r²SCAN+rVV10 gives Nb3P2 (Pnma) a net moment of 0.0 μB/atom. r2SCAN gives a (112) slab of Cu4FeGe2S7 (C2, #5) (remark: may be polar) a surface energy of 0.5 J/m2. r2SCAN gives ScHfMo4 (F-43m, #216) a calculated band gap of 0.0 eV. r²SCAN+DMFT at 600 K with a fixed double counting predicts that Heusler Co2MnSn has a daylight transmittance of a metal's 10 nm film by DMFT of 27 %, a paramagnet's gap in DMFT's optics of 0.0 eV, a weight of the conductivity under 0.5 eV by DMFT, as a share of the bands' of 46 %, an absorption coefficient at 5000 nm by DMFT of 20.5 per μm, a reflectance at 5000 nm by DMFT of 78 % and a solar absorptance of a flat surface by DMFT of 42.4 %. PBEsol predicts that Ti3Ni4Al2 (P-3m1, #164) has a resistivity at 300 K of a square wire 8 nm wide of 137.0 μΩ cm. the Boltzmann equation for a metal (on r²SCAN's electron-phonon coupling, with PBEsol's spin-orbit correction) gives ScHfRh2 (Fm-3m, #225) a mean free path of electrons at 300 K in r2SCAN, with any correction for spin-orbit coupling of 5.9 nm, a phonon-limited resistivity at 300 K of 17.71 μΩ cm, a resistivity at 300 K of a square wire 8 nm wide in r2SCAN, with any correction for spin-orbit coupling of 24.2 μΩ cm, a Drude lifetime of the electrons at 300 K in r2SCAN, with any correction for spin-orbit coupling of 8.3 fs, a ratio of the highest to the lowest resistivity by direction in r2SCAN, with any correction for spin-orbit coupling of 1.00 and a phonon-limited resistivity at 300 K along the best direction in r2SCAN, with any correction for spin-orbit coupling of 17.71 μΩ cm. HSE06 predicts that SrPo (Fm-3m, #225) has a calculated least direct gap of 2.40 eV. HSE06 gives Zn2GeSiAs4 (I-4, #82) a volume of 22 Å³/atom.